We ran r²SCAN on trigonal Ni₂In₃ (P-3m1) (-1.2% [0001] uniaxial strain) and found that its density of electronic states g(E) within roughly 0.2 eV on either side of the Fermi level is 0.322 states/eV per atom and its uniaxial stress (tension positive) is -2.192 GPa.
We ran HSE06 on 21R-silicon carbide (+6.75% [1-100]/[11-20] shear strain) and found that its theoretical lowest direct bandgap is 3.737 eV. Experimentally, unstrained SiC (3C, F-43m) has a smallest direct gap of 6.0 eV (298 K).
When Ni6ZnGe (P-6m2) is calculated with PBEsol, the average volume per atom is 11 Å3/atom.
We ran SevenNet-l3i5 (machine-learned potential) on cubic CaHfPb₂O₆ (F-43m) (remark: without LO-TO splitting) and found that its highest-frequency Γ mode without LO–TO splitting is 812 cm-1.